Computed values

The point defect P_{S} (site 2 of 4) in Cd8S4SeTe3 (Pm) (substituted fraction x = 1/8) was studied in r2SCAN, where its substitution energy equals 2.0 eV. CuFeSb(11-20) (R3m) (thickness t = 8.1 Å) was studied in r2SCAN, where its mean distance to the nearest neighbour equals 2.510 Å, its distance between the film's outermost nuclei equals 6.715 Å and its shortest distance between two atoms equals 2.422 Å. Within r2SCAN, YbCdSn (P-62m) (remark: doubtful) is found to have a density of states within about 0.2 eV of the Fermi level of 0.708 states/eV per atom. The point defect S_{Se}[0] in ZrSnS3Se (Imm2) (relative to the pure elements, supercell of 24 atoms) was studied in r2SCAN, where its formation energy equals -0.3 eV. Within r2SCAN, the point defect V_{Al}[0] (site 5 of 7) in Al7P5As2 (R3m) (56 atoms per supercell) is found to have a mean outward shift of the defect site's first shell of neighbours of 0.081 Å and a largest shift of a host atom of 0.085 Å. Within HSE03, MnZn2N3(1 0 0) (Cmc21) (thickness t = 14.1 Å) (remark: not the ground state; doubtful: this k-mesh is coarse for a metal) is found to have an electron affinity of 4.4 eV. Hf3Co2Ni2Si5 (Pmm2) was studied in HSEsol, where its density of states within about 0.4 eV of the Fermi level equals 0.384 states/eV per atom. In2GaAlP4 (P3m1) was studied in HSE06@PBE, where its computed widest gap near the Fermi level equals 1.557 eV and its computed gap between filled and empty levels equals 1.557 eV. When Al0.25Ga0.25In0.5P (alloy, F-43m) is measured, the band gap is 2.25 eV (disordered alloy, at direct-indirect crossover composition). The point defect Zn_{Hg} in stannite Cu2HgGeTe4 (I-42m) (substituted fraction x = 1/4) was studied in PBEsol, where its substitution energy equals -0.4 eV. TiPt2(0 1 0) (Immm) (thickness t = 9.4 Å) was studied in HSE03+SOC, where its computed band gap equals 0.0 eV. Within PET-MAD-S 1.6 (machine-learned potential), the point defect As_{Sb} (site 4 of 4) in InGa5Sb6 (R3) (substituted fraction x = 1/24) is found to have a substitution energy of -0.1 eV. Within LAK, the (10-10) surface of NaN3 (R-3m) (5.3 Å film) is found to have an ionization energy of 4.4 eV. Within r2SCAN, Rb2Li2Zn2Te3S (C2) (remark: doubtful) is found to have a hole mass (harmonic mean over directions) of 0.782 m_e. Within PBEsol, Ca2Pd3Al4Ge (P-4m2) is found to have a density of states within about 0.4 eV of the Fermi level of 0.453 states/eV per atom. Within r2SCAN, Ag13In2 (P-1) is found to have a density of states within about 0.4 eV of the Fermi level of 0.266 states/eV per atom. Li3UO4 (I4/mmm) was studied in MS1, where its computed widest gap near the Fermi level equals 1.771 eV and its computed gap between filled and empty levels equals 0.836 eV. Within LDA, the point defect Hg_{In} in InGa2AlP4 (Pm) (substituted fraction x = 1/4) (remark: doubtful: it includes the strain energy of another functional's geometry) is found to have a substitution energy of 1.3 eV. Within HSE06, ScAu4(0 0 1) (I4/m) (thickness t = 8.1 Å) (remark: doubtful: it includes the strain energy of another functional's geometry) is found to have a surface energy of 1.4 J/m². Within r2SCAN+SOC, vanadium substituting for Ti (next to 3 C) in Ti4Ga2CN (P-3m1) (substituted fraction x = 1/16) is found to have a density of states within about 0.4 eV of the Fermi level of 0.391 states/eV per atom. The point defect P_{S} (6-fold site) in RbKAu2S2 (Amm2) (substituted fraction x = 1/8) was studied in LDA, where its net spin moment of the cell equals 0.999 μB and its largest spin moment on one atom equals 0.222 μB. FePt3Cu2 (Cmmm) was studied in r2SCAN, where its longitudinal speed of sound in a polycrystal equals 4.493 km/s, its transverse speed of sound in a polycrystal equals 2.186 km/s and its elastic Debye temperature equals 306.0 K. Within r2SCAN, ordered Sn0.5Si0.5O2 (Cmmm) is found to have a lattice constant a of 6.254 Å, a lattice constant b of 6.426 Å, a lattice constant c of 2.950 Å, a density of 5.904 g/cm³, a mean distance to the nearest neighbour of 1.834 Å and a shortest distance between two atoms of 1.753 Å. PdAu7 (Fm-3m) was studied in MACE-MPA-0 (machine-learned potential), where its formation energy equals 0.0 eV per atom. Within r2SCAN, Ir3RhSn2 (Pmn21) is found to have a volume of 16 Å³ per atom. Within rVV10, a sheet of CuF3 (C2/m) (1 layer) is found to have an ionization energy of 9.6 eV. The point defect Sb_{Te} (next to 3 W) in WMoSe2Te2 (Pmm2) (substituted fraction x = 1/8) was studied in rev-vdW-DF2, where its computed widest gap near the Fermi level equals 0.525 eV and its computed gap between filled and empty levels equals 0.000 eV. A neutral O vacancy (site 2 of 2) in LuSi2TaO8 (I-4m2) (36-atom cell, from the pure elements) was studied in SOGGA (remark: doubtful: it includes the strain energy of another functional's geometry), where its formation energy equals 5.3 eV. IrNiCuAl(1 1 0) (F-43m) (thickness t = 6.2 Å) was studied in HISS, where its density of states within about 0.2 eV of the Fermi level equals 0.416 states/eV per atom. The point defect Al_{Ga} in V5Ga2Si (I4/mcm) (12.5% Al-doped) was studied in HSE06, where its density of states within about 0.4 eV of the Fermi level equals 0.395 states/eV per atom. Within PBEsol+DMFT, Ti2Ta2GeSi (P4mm) is found to have a largest lasting moment of a d shell in the paramagnet of 0.205 μB and a largest instantaneous moment of a d shell of 1.650 μB. Within HSE06, the point defect In_{I}[0] (site 1 of 3) in TlIn4I5 (R-3m) (30 atoms per supercell) is found to have a computed widest gap near the Fermi level of 0.657 eV, a computed gap between filled and empty levels of 0.029 eV, a net spin moment of the cell of 2 μB and a largest spin moment on one atom of 0.262 μB. Within PBEsol, ordered Hf0.75Ti0.25S2 (R-3m) is found to have a formation energy of -1.5 eV per atom.